formula, space group, system, functional, remark, result
C, Fd-3m, "vanadium (V, which isn't a vacancy) on C's site, net spin 0 μB at charge +1 and 1 μB at charge 0", HSE06, -, mass-weighted displacement ΔQ between the charge states (+1/0) 4.00 amu^½ Å; largest displacement of an atom between the charge states (+1/0) 0.52 Å
nickel monoaluminide, Pm-3m, "randomly placed Sn atoms on Al sites, 24% of Al sites, equivalent to 11.8 per 100 total lattice sites", PBEsol, -, density of states at the Fermi level 0.34 states/(eV atom)
amorphous indium gallium zinc oxide with an atomic ratio of In:Ga:Zn = 1:1:2, -, "O atom (bonded to 1 Ga and 2 Zn at 1.82 to 1.93 Å), no defects, quench #7", r²SCAN, such values missed their lab check; a learned potential made the glass, quadrupole coupling C_Q of ¹⁷O 5.19 MHz; field-gradient asymmetry η 0.28
"Si0.5Ge0.5(100), with OH on each dimer's Si and H on its Ge, on alternate sides of the row", -, "reaction O-H* + ZnEt2 → O-ZnEt* + C2H6 (first ligand exchange), 1.22 nm² cell", transition-state theory on rev-vdW-DF2//r2SCAN+rVV10, r2SCAN+rVV10 missed its lab check on barriers; one random arrangement of the alloy, "log10 of the rate constant of crossing the barrier in s⁻¹ (from the adsorbed state, 300 °C) 6.8; log10 of the rate constant of crossing the barrier in s⁻¹ (from the adsorbed state, 400 °C) 7.7"
h-boron nitride, -, "carbon-vacancy pair (C_B–V_B), at the measured lattice, charge -1, spin 1/2, about Cs symmetry, nucleus: C with 3 N at 1.27 to 1.42 Å, part of the defect, 3.0 Å from the atom with the most spin", HSE06, -, principal ¹³C hyperfine value (smallest in size) 0.41 MHz; principal ¹³C hyperfine value (middle in size) -0.99 MHz; principal ¹³C hyperfine value (largest in size) -1.41 MHz; core-polarization part of the isotropic ¹³C hyperfine coupling 0.04 MHz
Ta₂AlC, P6₃/mmc, "vacancy-assisted germanium migration, substitutional on the Al site, paired with V_Al", PBEsol on r2SCAN geometries, the same calculation in r2SCAN missed its lab check, activation energy of diffusion at a fixed vacancy concentration 0.52 eV
F out-diffusion at the Ru(10-10) surface, -, "1.4 F atoms/nm², from the lowest-energy site at a depth of 2.15–4.3 Å to the lowest-energy site within 2.15 Å below the surface", r2SCAN+rVV10 + harmonic transition-state theory on rescaled rev-vdW-DF2 geometries and vibrations, not checked against measurements, log10 of the rate constant in s⁻¹ (200 °C) 2.9; log10 of the rate constant in s⁻¹ (300 °C) 4.6; log10 of the rate constant in s⁻¹ (400 °C) 5.8
"threefold-coordinated Ge atom with one dangling bond and three O neighbours, near the interface between GeO₂ and Ge(110)", -, distance from interface 2 into the amorphous GeO₂: 2.0 Å, HSE06, one site in one model; this method missed its lab check, transition level above valence band of Ge (0/-1) 0.58 eV; transition level below conduction band of Ge (0/-1) 0.09 eV; transition level above valence band of amorphous GeO2 (0/-1) 3.95 eV; transition level below conduction band of amorphous GeO2 (0/-1) 1.23 eV
"indium zinc oxide (amorphous, 2 In per 1 Zn)", -, "In atom (bonded to 5 O and 1 H; to 6 O without the defect; 2.28 Å from the defect) at an O vacancy holding two H (charge 0; as two H on metals; the missing O was bonded to 4 In; nearest metals In at 1.7 Å, In at 2.4 Å, In at 2.4 Å, In at 2.8 Å and Zn at 3.7 Å)", LAK on r2SCAN geometries, "such values missed their lab check, which had only other elements; a learned potential made the glass; includes a lasting rearrangement of the glass", quadrupole coupling C_Q of ¹¹⁵In 256 MHz
"hydroxylated monoclinic HfO2(001), with 7.6 bridging OH per nm², then modified (OH replaced by F: 0.9 per nm²)", -, "recoil ejection of HfF from the surface, one trajectory at a recoil energy of 17.99 eV, collective outward-normal kick to HfF including bridging ligands, 5 Hf-O and 1 F-Hf surface bonds, Hf 1.75 Å below the highest atom, 1.06 nm² cell, 0 K, departing species defined as the kicked atoms and any ligands hanging on them, excluding any that split off", r2SCAN molecular dynamics, "may be off, as the trajectory didn't conserve energy well", rise of the departing fragment (at 13.3 fs) 0.54 Å; rise of the departing fragment (at 26.8 fs) 1.04 Å; rise of the departing fragment (at 41.8 fs) 1.53 Å; rise of the departing fragment (at 58.3 fs) 2.01 Å; rise of the departing fragment (at 79.3 fs) 2.53 Å; rise of the departing fragment (at 104.8 fs) 3.02 Å
rhodium interstitial in amorphous ZrSiO₄, -, "in the 0 charge state, mean over the most stable site of each cell", PBEsol on r2SCAN geometries, not checked against measurements; a learned potential made the glass, solution energy (against bulk Rh) 2.82 eV; solution energy (against a free Rh atom) -3.85 eV
BAs (F-43m) at a substitutional Zn doping level of 5.7×10²⁰ cm⁻³ (B-site dopant fraction x = 1.56%), -, "periodic dopants in charge state q = 0, undoped lattice parameters from r2SCAN, w/o SOC", LAK on r2SCAN geometries, not checked against measurements, shift of the valence band edge on doping (aligned at the host's cores) 0.191 eV; spectral weight kept by the valence band edge 80 %; share of the valence band edge on Zn 5.5 %; shift of the conduction band edge on doping (aligned at the host's cores) 0.036 eV; spectral weight kept by the conduction band edge 98 %; share of the conduction band edge on Zn 0.6 %